compound, symmetry, theory, mass density [g/cc], average nearest-neighbor distance [angstrom], cell length a [angstrom], length of lattice vector c [angstrom], mean nearest-neighbour (NN) distance of nickel for a coordination number of 12 [angstrom], mean nearest-neighbour (NN) distance of copper for a coordination number of 12 [angstrom]
copper nickel antimonide Cu₅NiSb₂, "I4/mmm, #139", r²SCAN, 9.152, 2.687, 5.374, 7.790, 2.709, 2.709